When the rock salt PbSe (100) surface (Fm-3m, #225) is calculated with r²SCAN+rVV10, the γ_surf is 0.38 J/m².

When Lu2AgSi3 (Imm2) is calculated with DFT-LDA, the net magnetic moment μ is 0.00 μB per atom.

We ran HSE06 hybrid DFT on Na3La(BO3)2 (P2_1/c, #14) and found that its enthalpy of formation is -2.55 eV per atom.

When LiNbO3-type FeScO3 (R3c) is calculated with r²SCAN+U, the enthalpy of formation is -2.79 eV per atom.